Compound; Case; Functional; Remark; Initial-state O 1s core-level binding energy shift relative to the O average in the defect-free film [eV]; Initial-state ΔBE(O 1s) vs. the same atom without the defect [eV]
amorphous Ga-Zn mixed oxide with a molar Ga-to-Zn ratio of 1:1; "O atom (bonded to 2 Ga and 1 Zn; 2.82 Å from the defect) at an O vacancy holding one H (charge +1; as H on metal; the missing O was bonded to 1 Ga and 3 Zn; nearest metals Zn at 2.0 Å, Zn at 2.0 Å, Ga at 2.1 Å, Zn at 2.1 Å and Ga at 3.2 Å)"; r2SCAN; "not checked against measurements; a learned potential made the glass; without the cell's charged background, about 0.2 eV higher per unit of positive charge; with the core hole its sign may differ"; -0.28; 0.03
amorphous oxide with a metal composition of In:Ga:Zn = 3:2:1; "O atom (bonded to 2 In and 2 Ga; 3.50 Å from the defect) at interstitial H (charge -1; as H on metal; nearest metals In at 1.8 Å, In at 1.9 Å, Zn at 3.0 Å, In at 3.2 Å and Ga at 3.2 Å)"; r2SCAN; "not checked against measurements; a learned potential made the glass; usually not the lowest form at this charge; includes a lasting rearrangement of the glass; without the cell's charged background, about 0.2 eV higher per unit of positive charge; with the core hole its sign may differ"; -0.25; -0.14
amorphous In-Zn mixed oxide with a molar In-to-Zn ratio of 2:1; "O atom (bonded to 1 In and 3 Zn; 2.97 Å from the defect) at interstitial H (charge -1; as H on metal; nearest metals Zn at 1.7 Å, In at 1.9 Å, In at 2.7 Å, In at 3.1 Å and In at 3.2 Å)"; r2SCAN; "not checked against measurements; a learned potential made the glass; usually not the lowest form at this charge; without the cell's charged background, about 0.2 eV higher per unit of positive charge; with the core hole its sign may differ"; -0.05; -0.08
amorphous In-Ga mixed oxide with a molar In-to-Ga ratio of 1:1; "O atom (bonded to 2 In and 2 Ga; to 1 In and 2 Ga without the defect; 2.81 Å from the defect) at an O vacancy (charge +2; the missing O was bonded to 1 In and 2 Ga; nearest metals Ga at 1.8 Å, Ga at 2.3 Å, In at 2.5 Å, In at 3.1 Å and In at 3.4 Å)"; r2SCAN; "not checked against measurements; a learned potential made the glass; without the cell's charged background, about 0.2 eV higher per unit of positive charge; with the core hole its sign may differ"; 0.33; 0.02
amorphous oxide with a metal composition of In:Ga:Zn = 2:3:1; "O atom (bonded to 1 In and 2 Ga; 3.78 Å from the defect) at an O vacancy holding one H (charge +1; as H on metal; the missing O was bonded to 2 In and 2 Ga; nearest metals Ga at 1.9 Å, Ga at 2.4 Å, In at 2.4 Å, In at 2.8 Å and In at 3.4 Å)"; r2SCAN; "not checked against measurements; a learned potential made the glass; without the cell's charged background, about 0.2 eV higher per unit of positive charge; with the core hole its sign may differ"; -0.71; -0.08
amorphous In-Ga-Zn oxide (In:Ga:Zn = 1:4:1); "O atom (bonded to 2 Ga and 2 Zn; to 1 Ga and 2 Zn without the defect; 3.75 Å from the defect) at an O vacancy holding one H (charge +1; as H on metal; the missing O was bonded to 1 In, 1 Ga and 1 Zn; nearest metals Ga at 2.1 Å, Zn at 2.1 Å, In at 2.7 Å, Ga at 2.7 Å and Zn at 3.1 Å)"; r2SCAN; "not checked against measurements; a learned potential made the glass; without the cell's charged background, about 0.2 eV higher per unit of positive charge; with the core hole its sign may differ"; -0.39; -0.01
amorphous In-Ga mixed oxide with a molar In-to-Ga ratio of 2:1; "O atom (bonded to 1 In and 2 Ga; 2.68 Å from the defect) at interstitial H (charge -1; as H on metal; nearest metals Ga at 1.6 Å, In at 2.3 Å, In at 2.9 Å, In at 3.5 Å and In at 3.6 Å)"; r2SCAN; "not checked against measurements; a learned potential made the glass; usually not the lowest form at this charge; includes a lasting rearrangement of the glass; without the cell's charged background, about 0.2 eV higher per unit of positive charge; with the core hole its sign may differ"; -0.53; 0.06
amorphous Ga-Zn mixed oxide with a molar Ga-to-Zn ratio of 1:2; "O atom (bonded to 2 Ga and 1 Zn; 3.20 Å from the defect) at interstitial H (charge +1; as a hydroxyl; nearest metals Ga at 2.3 Å, Zn at 2.4 Å, Ga at 2.4 Å, Ga at 2.6 Å and Zn at 2.7 Å)"; r2SCAN; "not checked against measurements; a learned potential made the glass; without the cell's charged background, about 0.2 eV higher per unit of positive charge; with the core hole its sign may differ"; 0.10; 0.27
amorphous oxide with a metal composition of In:Ga:Zn = 1:1:2; "O atom (bonded to 2 In and 1 Ga; 3.91 Å from the defect) at an O vacancy holding two H (charge +2; as one H on metal and a hydroxyl; the missing O was bonded to 1 In, 1 Ga and 2 Zn; nearest metals Zn at 2.0 Å, Zn at 2.0 Å, In at 2.2 Å, Ga at 2.4 Å and Zn at 3.4 Å)"; r2SCAN; "not checked against measurements; a learned potential made the glass; without the cell's charged background, about 0.2 eV higher per unit of positive charge; with the core hole its sign may differ"; -0.08; 0.04
amorphous oxide with a metal composition of In:Ga:Zn = 2:1:2; "O atom (bonded to 2 In and 1 Zn; 3.49 Å from the defect) at an O vacancy holding one H (charge -1; as H on metal; the missing O was bonded to 2 In and 1 Ga; nearest metals Ga at 1.6 Å, In at 1.6 Å, In at 2.8 Å, Ga at 3.2 Å and Zn at 3.5 Å)"; r2SCAN; "not checked against measurements; a learned potential made the glass; it may ionize in a larger cell; metals trap two of the electrons, and in HSE06 such forms are almost never as stable as charge +1; without the cell's charged background, about 0.2 eV higher per unit of positive charge; with the core hole its sign may differ"; 0.07; -0.22
a-InGaZnO₄ (cooling rate 270 K/ps); "O atom (bonded to 1 In, 1 Ga and 2 Zn; 3.18 Å from the defect) at an O vacancy with one H 4.6 Å away (charge +1; as H on metal; the missing O was bonded to 1 In and 3 Zn; the metals nearest to the vacant site are Zn at 1.9 Å, Zn at 2.3 Å, In at 2.6 Å, Zn at 2.9 Å and Ga at 3.2 Å)"; r2SCAN; "not checked against measurements; a learned potential made the glass; includes a lasting rearrangement of the glass; without the cell's charged background, about 0.2 eV higher per unit of positive charge; with the core hole its sign may differ"; 0.19; -0.66
amorphous In-Ga-Zn oxide (In:Ga:Zn = 1:2:1); "O atom (bonded to 1 In, 1 Ga and 1 Zn; to 1 In, 1 Ga and 2 Zn without the defect; 3.92 Å from the defect) at interstitial H (charge -1; as a hydroxyl; nearest metals Zn at 2.3 Å, Zn at 2.4 Å, Ga at 2.6 Å, Zn at 2.8 Å and Ga at 3.1 Å)"; r2SCAN; "not checked against measurements; a learned potential made the glass; metals trap two of the electrons, and in HSE06 such forms are almost never as stable as charge +1; without the cell's charged background, about 0.2 eV higher per unit of positive charge; with the core hole its sign may differ"; -0.13; -0.25
amorphous In-Zn oxide (In:Zn = 1:5); "O atom (bonded to 2 In and 2 Zn; 2.97 Å from the defect) at an O vacancy holding two H (charge +2; as one H on metal and a hydroxyl; the missing O was bonded to 4 Zn; nearest metals Zn at 1.7 Å, Zn at 2.0 Å, Zn at 2.2 Å, Zn at 2.6 Å and In at 3.1 Å)"; r2SCAN; "not checked against measurements; a learned potential made the glass; includes a lasting rearrangement of the glass; without the cell's charged background, about 0.2 eV higher per unit of positive charge; with the core hole its sign may differ"; -0.09; -0.05
amorphous form of In₂O₃; "O atom (bonded to 4 In; 3.38 Å from the defect) at an O vacancy holding two H (charge +2; as one H on metal and a hydroxyl; the missing O was bonded to 4 In; nearest metals In at 2.1 Å, In at 2.1 Å, In at 2.4 Å, In at 2.6 Å and In at 3.5 Å)"; r2SCAN; "not checked against measurements; a learned potential made the glass; without the cell's charged background, about 0.2 eV higher per unit of positive charge; with the core hole its sign may differ"; 0.17; 0.13
amorphous oxide with a metal composition of In:Ga:Zn = 4:1:1; "O atom (bonded to 1 In and 2 Ga; to 2 In and 2 Ga without the defect; 3.42 Å from the defect) at interstitial H (charge -1; as a hydroxyl; nearest metals Zn at 2.4 Å, In at 2.6 Å, In at 2.7 Å, In at 3.0 Å and In at 3.3 Å)"; r2SCAN; "not checked against measurements; a learned potential made the glass; metals trap two of the electrons, and in HSE06 such forms are almost never as stable as charge +1; includes a lasting rearrangement of the glass; without the cell's charged background, about 0.2 eV higher per unit of positive charge; with the core hole its sign may differ"; 0.26; -0.17
amorphous In-Zn oxide (In:Zn = 1:2); "O atom (bonded to 2 In and 2 Zn; 3.27 Å from the defect) at an O vacancy (charge 0; the missing O was bonded to 4 Zn; nearest metals Zn at 1.6 Å, Zn at 1.7 Å, Zn at 1.8 Å, Zn at 2.4 Å and Zn at 3.4 Å)"; r2SCAN; "not checked against measurements; a learned potential made the glass; with the core hole its sign may differ"; 0.07; -0.10
amorphous In-Zn mixed oxide with a molar In-to-Zn ratio of 5:1; "O atom (bonded to 3 In and 1 Zn; 3.11 Å from the defect) at an O vacancy with one H 2.8 Å away (charge -1; as H on metal; the missing O was bonded to 3 In; the metals nearest to the vacant site are In at 1.5 Å, In at 1.9 Å, In at 2.3 Å, In at 2.8 Å and In at 3.4 Å)"; r2SCAN; "not checked against measurements; a learned potential made the glass; metals trap two of the electrons, and in HSE06 such forms are almost never as stable as charge +1; without the cell's charged background, about 0.2 eV higher per unit of positive charge; with the core hole its sign may differ"; -0.01; 0.01
amorphous Ga-Zn oxide (Ga:Zn = 1:5); "O atom (bonded to 4 Zn; 3.09 Å from the defect) at interstitial H (charge +1; as a hydroxyl; nearest metals Zn at 2.4 Å, Zn at 2.5 Å, Zn at 2.5 Å, Zn at 2.6 Å and Zn at 2.6 Å)"; r2SCAN; "not checked against measurements; a learned potential made the glass; without the cell's charged background, about 0.2 eV higher per unit of positive charge; with the core hole its sign may differ"; -0.36; 0.08
amorphous In-Ga mixed oxide with a molar In-to-Ga ratio of 1:5; "O atom (bonded to 3 Ga; 2.75 Å from the defect) at interstitial H (charge -1; as a hydroxyl; nearest metals Ga at 2.3 Å, Ga at 2.5 Å, Ga at 2.6 Å, Ga at 2.7 Å and Ga at 2.9 Å)"; r2SCAN; "not checked against measurements; a learned potential made the glass; metals trap two of the electrons, and in HSE06 such forms are almost never as stable as charge +1; includes a lasting rearrangement of the glass; without the cell's charged background, about 0.2 eV higher per unit of positive charge; with the core hole its sign may differ"; -0.35; -0.38
amorphous oxide with a metal composition of In:Ga:Zn = 2:1:3; "O atom (bonded to 2 In and 2 Zn; 3.16 Å from the defect) at interstitial H (charge -1; as H on metal; nearest metals Zn at 1.6 Å, In at 1.9 Å, In at 3.1 Å, In at 3.3 Å and Zn at 3.5 Å)"; r2SCAN; "not checked against measurements; a learned potential made the glass; usually not the lowest form at this charge; without the cell's charged background, about 0.2 eV higher per unit of positive charge; with the core hole its sign may differ"; 0.05; 0.05
amorphous Ga-Zn mixed oxide with a molar Ga-to-Zn ratio of 5:1; "O atom (bonded to 2 Ga and 1 Zn; 3.07 Å from the defect) at interstitial H (charge -1; as a hydroxyl; nearest metals Ga at 2.4 Å, Ga at 2.5 Å, Ga at 2.5 Å, Ga at 2.6 Å and Zn at 2.6 Å)"; r2SCAN; "not checked against measurements; a learned potential made the glass; metals trap two of the electrons; includes a lasting rearrangement of the glass; without the cell's charged background, about 0.2 eV higher per unit of positive charge; with the core hole its sign may differ"; -0.47; -0.07
amorphous oxide with a metal composition of In:Ga:Zn = 3:1:1; "O atom (bonded to 2 In and 1 Ga; 2.73 Å from the defect) at an O vacancy with one H 2.7 Å away (charge -1; as H on metal; the missing O was bonded to 4 In; the metals nearest to the vacant site are In at 1.9 Å, In at 2.3 Å, In at 2.6 Å, In at 2.7 Å and In at 2.8 Å)"; r2SCAN; "not checked against measurements; a learned potential made the glass; it may ionize in a larger cell; metals trap two of the electrons, and in HSE06 such forms are almost never as stable as charge +1; without the cell's charged background, about 0.2 eV higher per unit of positive charge; with the core hole its sign may differ"; 0.00; 0.27
amorphous oxide with a metal composition of In:Ga:Zn = 10:1:1; "O atom (bonded to 3 In and 1 Zn; 3.01 Å from the defect) at an O vacancy holding one H (charge -1; as H on metal; the missing O was bonded to 2 In and 1 Ga; nearest metals In at 1.6 Å, In at 2.1 Å, Ga at 2.4 Å, Zn at 3.6 Å and In at 3.9 Å)"; r2SCAN; "not checked against measurements; a learned potential made the glass; it may ionize in a larger cell; metals trap two of the electrons, and in HSE06 such forms are almost never as stable as charge +1; without the cell's charged background, about 0.2 eV higher per unit of positive charge; with the core hole its sign may differ"; 0.26; -0.01
amorphous oxide with a metal composition of In:Ga:Zn = 5:1:6; "O atom (bonded to 2 In, 1 Ga and 1 Zn; 3.44 Å from the defect) at interstitial H (charge -1; as a hydroxyl; nearest metals Zn at 2.4 Å, Zn at 2.4 Å, Zn at 2.4 Å, Ga at 2.6 Å and In at 2.7 Å)"; r2SCAN; "not checked against measurements; a learned potential made the glass; it may ionize in a larger cell; metals trap two of the electrons, and in HSE06 such forms are almost never as stable as charge +1; includes a lasting rearrangement of the glass; without the cell's charged background, about 0.2 eV higher per unit of positive charge; with the core hole its sign may differ"; -0.12; -0.20